{"compound": "aqueous oxidation of the Si-C bond of Si(OSiH3)3-CH3 (a cluster model of a low-k organosilicate) by peracetic acid", "system": "3 further explicit waters, etchant at 1 mol/L, multistep oxidation", "method": "LC-ωPBE-D3(BJ)/SMD//B3LYP-D4", "remark": "this method missed its lab check; the change with temperature is unreliable", "log10 of the Eyring rate per bond in s⁻¹ (80 °C, 1 mol/L of etchant)": -17.4}
{"compound": "amorphous oxide with a metal composition of In:Ga:Zn = 1:1:2", "system": "O atom (of a hydroxyl; neighbours Zn at 2.14 Å (which has 5 O), In at 2.18 Å (6 O), In at 2.37 Å (6 O); H at 0.967 Å; 0.97 Å from the defect) at interstitial H (charge +1; as a hydroxyl; nearest metals Zn at 2.5 Å, Zn at 2.6 Å, In at 2.7 Å, In at 2.8 Å and Ga at 2.9 Å)", "method": "r2SCAN meta-GGA", "remark": "such values missed their lab check; a learned potential made the glass; includes a lasting rearrangement of the glass", "quadrupole coupling C_Q of ¹⁷O [MHz]": -6.73, "field-gradient asymmetry η": 0.43}
{"compound": "Ru (0001), bare", "system": "reaction Ru(dmpd)2 → C14H21Ru* + H* (by C-H scission; Ru(dmpd)2 = bis(2,4-dimethylpentadienyl)ruthenium) at a full inhibitor layer of acetylacetone (enol) (bound by Hacac → C5H7O2* + ½ H2; 2.5 per nm²), less one molecule per cell,, 1.57 nm² cell", "method": "optB88-vdW//r2SCAN+rVV10", "remark": "not checked against measurements", "transition-state energy (relative to the separated reactants) [eV]": -0.11, "activation barrier (from the adsorbed state) [eV]": 1.09, "shift of the transition-state energy by the inhibitor (inhibited less uninhibited surface, each at its best site) [eV]": 2.49, "reaction energy (from the separated reactants to the adsorbed products) [eV]": -0.73}
{"compound": "bare Ir(111)", "system": "surface Ir atom (bonded to 9 Ir, and to Sn of the adsorbate; 0.1 Å above the adsorbate-free surface's top heavy atom) beside reacted SnCl4 (split into Cl3Sn (on Ir) and Cl (on Ir)), coverage 0.98 per nm²", "method": "r2SCAN+rVV10", "remark": "other products may be lower", "shortest bond length Ir-Ir [Å]": 2.69, "longest bond length Ir-Ir [Å]": 2.78, "bond length Ir-Sn (to the adsorbate) [Å]": 2.64}
{"compound": "H interstitial near the interface of coherent Si₀.₅Ge₀.₅ on Si(001)", "system": "4.1 Å into the Si from interface 1, bonded to 2 Si at charge +1, bonded to 1 Si at charge -1", "method": "HSE06 hybrid DFT", "remark": "one site in one model", "net spin moment (charge state 0) [μB]": 1, "length of the H atom's shortest bond, to Si (charge state 0) [Å]": 1.626, "intrinsic atomic orbital (IAO) charge of the H atom (charge state 0) [e]": -0.11, "largest Hirshfeld spin of one atom, on Si (charge state 0) [μB]": 0.17}
{"compound": "Al atom dissolved interstitially in amorphous Ta₅₀C₂₅N₂₅", "system": "relaxed from the largest voids, mean over sites", "method": "RPBE on r2SCAN geometries", "remark": "not checked against measurements; a learned potential made the glass; the glass settled further at some sites", "solution energy (against bulk Al) [eV]": 0.27}
{"compound": "monoclinic (P21/c) HfO2 with La on 12.5% of the cation sites and compensating vacancies on 3.12% of the O sites, with the dopants clustered on neighbouring sites", "system": "stress-free, Hf28La4O62 cell", "method": "r2SCAN+rVV10", "density [g/cm³]": 9.535, "effective polar phonon frequency [cm-1]": 295}
{"compound": "clean (100)-oriented tungsten surface", "system": "one impact of a neutral 25 eV He atom, incident along the normal, on a line that passes 0.46 Å from W at the top and 1.80 Å from W 1.5 Å below the top, slab at 0 K, depths below the host's highest atom, negative above it", "method": "r2SCAN molecular dynamics", "remark": "one trajectory, not a mean", "distance from the projectile to its nearest atom (at 0.4 fs) [Å]": 3.50, "distance from the projectile to its nearest atom (at 2.2 fs) [Å]": 2.86, "distance from the projectile to its nearest atom (at 4.1 fs) [Å]": 2.22, "distance from the projectile to its nearest atom (at 6 fs) [Å]": 1.59, "distance from the projectile to its nearest atom (at 8.5 fs) [Å]": 1.02, "distance from the projectile to its nearest atom (at 11 fs) [Å]": 1.55}
{"compound": "a-InZnO (In:Zn = 1:1)", "system": "O atom (bonded to 2 In and 2 Zn at 2.08 to 2.21 Å), defect-free, quenched sample 3", "method": "LAK on r2SCAN geometries", "remark": "such values missed their lab check; a learned potential made the glass", "quadrupole coupling C_Q of ¹⁷O [MHz]": 1.42}
{"compound": "reaction Rh(acac)2* → Rh(CH3C(O)CC(CH3)O)(acac)* + H* on Al/Rh-terminated RhAl(110)", "system": "acac: acetylacetonate", "method": "rev-vdW-DF2", "remark": "this method missed its lab check; the barrier may be far too high, as the path may not begin at the reactant's lowest pose", "activation barrier from the adsorbed reactant [eV]": 0.91}
{"compound": "VN", "space_group": "#187", "system": "H bound to the N vacancy, H next to 6 V and 8 N", "method": "r2SCAN meta-GGA", "vibrational energy ħω of H in the fixed host (lowest of three modes) [meV]": 110, "vibrational energy ħω of H in the fixed host (middle of three modes) [meV]": 110, "vibrational energy ħω of H in the fixed host (highest of three modes) [meV]": 122}
{"compound": "amorphous oxide with a metal composition of In:Ga:Zn = 1:1:4", "system": "O atom (bonded to 1 In and 3 Zn; 3.82 Å from the defect) at interstitial H (charge +1; as a hydroxyl; nearest metals Zn at 2.3 Å, Zn at 2.5 Å, Zn at 2.5 Å, In at 2.6 Å and Ga at 2.7 Å)", "method": "r2SCAN meta-GGA", "remark": "not checked against measurements; a learned potential made the glass; without the cell's charged background, about 0.2 eV higher per unit of positive charge; with the core hole its sign may differ", "initial-state O 1s binding-energy shift (relative to its element's mean in the defect-free film) [eV]": -0.17, "initial-state O 1s binding-energy shift (relative to the same atom without the defect) [eV]": 0.05}
{"compound": "a-In₂O₃", "system": "In atom (with a share of the trapped electrons; neighbours O at 2.05, 2.10, 2.24 and 2.38 Å; nearest metal In at 2.89 Å; 2.71 Å from the defect) at interstitial H (charge -1; as a hydroxyl; nearest metals In at 2.7 Å, In at 2.7 Å, In at 2.8 Å, In at 3.0 Å and In at 3.1 Å)", "method": "r2SCAN meta-GGA", "remark": "such values missed their lab check, which had only other elements; a learned potential made the glass; it may ionize in a larger cell; metals trap two of the electrons, and in HSE06 such forms are almost never as stable as charge +1", "quadrupole coupling C_Q of ¹¹⁵In [MHz]": 237, "field-gradient asymmetry η": 0.39}
{"compound": "amorphous oxide with a metal composition of In:Ga:Zn = 1:4:1", "system": "Ga atom (bonded to 4 O at 1.81 to 1.86 Å), defect-free, quenched sample 1", "method": "r2SCAN with semicore states", "remark": "such values missed their lab check; a learned potential made the glass", "quadrupole coupling C_Q of ⁷¹Ga [MHz]": 20.5}
{"compound": "hydrogen-passivated Ge(100)-2×1 surface with one hydrogen atom on each dimer atom", "system": "etch step (*Ge)2(*GeH)GeH + HCl(g) → (*Ge)(*GeH)GeHCl + *GeH (HCl breaking the Ge-Ge back bond), 1.28 nm² cell", "method": "HSE06-D3(BJ)//r2SCAN+rVV10 with a ωB97M-V cluster correction", "remark": "r2SCAN+rVV10 missed its lab check on barriers; a lower path may exist", "activation barrier (from the adsorbed state) [eV]": 1.58, "transition-state energy (relative to the separated reactants) [eV]": 1.37, "reverse barrier [eV]": 1.23, "overall barrier (largest rise from any state to a later one) [eV]": 1.58}
{"compound": "low-density amorphous InGaZnO₄ (5.53 g/cm³)", "system": "O atom (bonded to 1 In and 2 Ga; 3.18 Å from the defect) at an O vacancy (charge +2; the missing O was bonded to 2 In, 1 Ga and 1 Zn; nearest metals Zn at 2.2 Å, In at 2.5 Å, In at 2.6 Å, Ga at 3.0 Å and Ga at 3.3 Å)", "method": "HSE06 on r2SCAN geometries", "remark": "such values missed their lab check; a learned potential made the glass; includes a lasting rearrangement of the glass", "quadrupole coupling C_Q of ¹⁷O [MHz]": 6.21}
{"compound": "substitutional Cl at a site 5.2 Å below the Mo(111) surface", "method": "rev-vdW-DF2", "height of Cl above the clean surface's top atoms [Å]": -5.41, "displacement of Cl from the lattice site [Å]": 0.41, "distance from Cl to the nearest Mo [Å]": 2.45, "Bader charge of Cl [e]": -0.75, "largest displacement of a host atom [Å]": 0.09}
{"compound": "bare (0001)-oriented cobalt surface", "system": "ordered monolayer of the thiol C2H6S (R-SH → RS* + ½ H2, R = ethyl), 4.76 molecules per nm², 1 per cell", "method": "optB88-vdW on rev-vdW-DF2 geometries", "remark": "not checked against measurements; uncertain by about 0.2 μB", "change in the ferromagnetic slab's spin moment on coating [μB per molecule]": -0.6}
{"compound": "Lu,Nb-codoped polar orthorhombic ZrO₂ (Pca2₁) with 12.5% Lu and 12.5% Nb on the cation sites", "system": "stress-free, one quasi-random Zr24Lu4Nb4O64 cell", "method": "HSE06 hybrid DFT", "remark": "not checked against measurements", "Hill bulk modulus [GPa]": 171, "Hill shear modulus [GPa]": 98}
{"compound": "reaction cyclo[CH(SiH3)CHCHCHCH]* → cyclo[CH(SiH2)CHCHCHCH]* + H* on Si-terminated TiSi(210) (axes b < c < a)", "method": "r2SCAN+rVV10//rev-vdW-DF2", "remark": "not checked against measurements", "reaction energy (each species adsorbed separately) [eV]": -0.05}
{"compound": "Re(0001)/w-AlN(0001)/Re(0001) junction in short circuit", "system": "8 cation planes thick, hcp Re strained to fit the film, abrupt single-domain model", "method": "r2SCAN+rVV10", "remark": "not checked against measurements", "out-of-plane electric field in the film (negative if it opposes the polarization) [MV/cm]": 1.4}
{"compound": "gaseous ZrCl4(NCMe)⁺", "system": "doublet, cation of: (acetonitrile)tetrachlorozirconium", "method": "ωB97X-D3(BJ)", "largest Cl-Zr-N angle [degrees]": 146}
{"compound": "a-WO₃ with 4.1 OH/nm² (W native oxide model)", "system": "reaction HfCp2Cl2 → Hf(C5H5)2Cl* + Cl* (HfCp2Cl2 = dichlorobis(cyclopentadienyl)hafnium), 1.46 nm² cell", "method": "optB88-vdW//r2SCAN+rVV10", "remark": "r2SCAN+rVV10 missed its lab check on barriers; a lower path may exist; one patch of a glass that a learned potential made", "activation barrier (from the adsorbed state) [eV]": 0.35, "transition-state energy (relative to the separated reactants) [eV]": -0.81}
{"compound": "gaseous Rh(EtCp)", "system": "name: (ethylcyclopentadienyl)rhodium", "method": "ωB97M-V without VV10//ωB97X-D3(BJ)", "dipole moment [D]": 1.47}
{"compound": "gaseous IrF3Cl⁺", "system": "singlet, cation of: chlorotrifluoroiridium", "method": "ωB97X-D3(BJ)", "remark": "a ground state's spin is unsure", "zero-point energy [eV]": 0.211, "lowest harmonic wavenumber [cm-1]": 93, "highest harmonic wavenumber [cm-1]": 776}
{"compound": "tetragonal (P42/nmc) ZrO2 with Gd on 6.25% of the cation sites and F on 3.12% of the anion sites", "system": "stress-free, one quasi-random Zr30Gd2O62F2 cell", "method": "r2SCAN+rVV10", "effective coordination number of F": 2.8, "mean bond length of F [Å]": 2.229}
{"compound": "gaseous ZnMe(OCH2CF3)", "system": "name: methyl(2,2,2-trifluoroethoxo)zinc", "method": "ωB97X-D3(BJ)", "Hirshfeld charge on the Zn atom [e]": 0.54, "Hirshfeld charge on the methyl ligand [e]": -0.19, "Hirshfeld charge on the 2,2,2-trifluoroethoxo ligand [e]": -0.35}
{"compound": "Ta₂N", "space_group": "#162", "system": "interstitial H diffusion, at the highest saddle for diffusion in three dimensions, H next to 4 Ta and 3 N", "method": "r2SCAN meta-GGA", "remark": "rough, from a coarse k-mesh", "relaxation volume [Å³]": 2.5}
{"compound": "gaseous Mo(iPrCp)H2", "system": "name: dihydrido(isopropylcyclopentadienyl)molybdenum", "method": "ωB97M-V without VV10//ωB97X-D3(BJ)", "remark": "not checked against measurements", "mean static electronic polarizability [Å³]": 19.7}
{"compound": "Cu₄TlS₃", "space_group": "#123", "system": "r2SCAN structure", "method": "HSE06 hybrid DFT", "ballistic conductance per area (across the (001) plane) [×10¹⁵ S/m²]": 0.116, "ballistic conductance per area (across the (100) plane) [×10¹⁵ S/m²]": 0.322, "ballistic conductance per area (across the (110) plane) [×10¹⁵ S/m²]": 0.291, "ballistic conductance per area (across the (101) plane) [×10¹⁵ S/m²]": 0.302, "ballistic conductance per area (across the (111) plane) [×10¹⁵ S/m²]": 0.282}
{"compound": "gaseous TaCl4(OAc)⁺", "system": "doublet, cation of: (acetato)tetrachlorotantalum", "method": "ωB97X-D3(BJ)", "zero-point energy [eV]": 1.555}
{"compound": "the gas-phase dissociative electron attachment e⁻ + MgEtCl → MgCl⁻ + C2H5", "method": "PBE0-D3(BJ)//ωB97X-D3(BJ)", "remark": "not checked against measurements", "thermochemical threshold energy at 0 K [eV]": 0.73}